Crystal & Case & Theory & Remark & QCC C_Q for Zn-67 [MHz] \\
\hline
amorphous InGaZnO4 & Zn atom (bonded to 4 O; 3.57 Å from the defect) at an O vacancy holding one H (charge -1; as H on metal; the missing O was bonded to 1 In, 1 Ga and 1 Zn; nearest metals In at 1.5 Å, Ga at 1.6 Å, Ga at 2.6 Å, Ga at 3.5 Å and Ga at 3.6 Å) & HSE06 on r2SCAN geometries & such values missed their lab check; a learned potential made the glass; the structure isn't a minimum in HSE06; metals trap two of the electrons, and in HSE06 such forms are almost never as stable as charge +1 & 22.6 \\